DFT results

Compound & Symmetry & Case & Method & Remark & Result \\
\hline
Na3Sr3P2Sb & P-62m, No. 189 & - & PBEsol+D3 & doubtful: it includes the strain energy of another functional's geometry & ΔH_f -0.94 eV per atom \\
PH4Br & P4/nmm & sheet, 1 layer & rev-vdW-DF2 & - & ionization potential (IP) 6.47 eV \\
Nb3Zr3GeSi2 & P-62m, No. 189 & - & AM05 & - & N(E) within ~0.4 eV of E_F 0.646 states/eV per atom \\
Al6C3N2 & R-3m, No. 166 & Mn_Al defect (next to 1 C and 3 N), substitution level 1/24 & DFT-HSE06 & - & calculated largest energy gap near the Fermi level 0.566 eV; calculated energy gap between occupied and unoccupied states 0.000 eV; net spin magnetic moment per cell 4 μB; largest single-site spin moment (m_max) 4.185 μB \\
La2PdPtGa4Al8 & I4/mmm & - & DFT-r2SCAN & - & density ρ 5.904 g/cm3; mean nearest-neighbour distance 2.612 Å; mean interatomic distance between palladium and its 8 nearest neighbouring atoms 2.553 Å; mean interatomic distance between platinum and its 8 nearest neighbouring atoms 2.553 Å \\
LaRhGe & P63/mmc, No. 194 & (11-20)-oriented surface, d_slab = 8.5 Å & optB88-vdW & - & N(E) within ~0.2 eV of E_F 0.701 states/eV per atom \\
BeZnS2 & I-42d & neutral Be vacancy, 32-atom cell, from the pure elements & DFT-PBEsol & doubtful & formation energy 4.57 eV \\
ScPt5P & P4/mmm, No. 123 & neutral Sc_Pt defect (11-fold site), 28-atom supercell, elemental reference states & rev-vdW-DF2 & doubtful: it includes the strain energy of another functional's geometry & formation energy -0.59 eV \\
Au2Zn2In & I4/mmm & (100) surface, 9.2 Å film & DFT-PBEsol & - & N(E) within ~0.2 eV of E_F 0.353 states/eV per atom \\
SrMg8Zn4 & C2/m, No. 12 & neutral V_Zn defect, 26-atom supercell, elemental reference states & DFT-HSE06 & doubtful: it includes the strain energy of another functional's geometry & formation energy 1.05 eV \\
YAu2GaAl & P4/nmm, No. 129 & neutral V_Ga defect, 30-atom supercell, elemental reference states & r2SCAN+SOC & doubtful: it includes the strain energy of another functional's geometry & formation energy 1.57 eV \\
Ti3In2 & - & film, in (10-11) orientation,, film thickness ~8 Å, {411}-oriented with respect to the parent cubic axes & DFT (LDA) & - & N(E) within ~0.2 eV of E_F 1.442 states/eV per atom; spin polarisation in the vicinity of the Fermi level -8.81 %; largest single-site spin moment (m_max) 0.755 μB \\
CdB2GeO6 & R-3 & - & DD-r2SCANH & - & calculated largest energy gap near the Fermi level 7.049 eV; calculated energy gap between occupied and unoccupied states 7.049 eV \\
ordered KHgAs0.5Sb0.5 & P3m1, No. 156 & (11-20)-oriented surface, d_slab = 9.3 Å & DFT-HSE06 & doubtful: it includes the strain energy of another functional's geometry & surface energy σ 0.27 J m-2 \\
Ba2EuReO6 & Fm-3m, No. 225 & (1 1 0)-oriented surface, d_slab = 6.0 Å & DFT-PBEsol & not the ground state & N(E) within ~0.2 eV of E_F 0.505 states/eV per atom; spin polarisation in the vicinity of the Fermi level 71.27 %; largest single-site spin moment (m_max) 6.454 μB \\
TlIO3 & R3m, No. 160 & neutral I_Tl defect, calculated in a cell of 45 atoms & r2SCAN+rVV10 & - & calculated largest energy gap near the Fermi level 2.190 eV; calculated energy gap between occupied and unoccupied states 0.453 eV \\
Y2Ni2Ga & Immm, No. 71 & - & PET-OMat-S (machine-learned potential) & - & atomic volume 18.6 Å^3/atom \\
WGe2 & I4/mmm, No. 139 & Hf_W defect, substitution level 1/9 & DFT (LDA) & - & N(E) within ~0.4 eV of E_F 0.301 states/eV per atom \\
PaO2 & Fm-3m & (110) surface, 9.5 Å film & DFT-HSE06 & - & calculated energy band gap 0.00 eV \\
La2Ni2Zn & Immm, No. 71 & (1 0 0)-oriented surface, d_slab = 8.6 Å & DFT-HSE06 & - & work function Φ 2.85 eV \\
Zn2AlNO2 & Cmc21, No. 36 & (1 0 0)-oriented surface, d_slab = 14.2 Å & TM & - & CBM depth below vacuum 3.73 eV \\
Zr3Ru4Ga & R-3m, No. 166 & Sn_Ga defect, substitution level 1/4 & r2SCAN+SOC & - & N(E) within ~0.4 eV of E_F 0.356 states/eV per atom \\
TiFe2In & P4/mmm, No. 123 & - & DFT-PBEsol & - & total magnetic moment per atom 0.19 μB per atom \\
NbPdSi & P-62m, No. 189 & - & DFT-r2SCAN & - & ΔH_f -0.65 eV per atom \\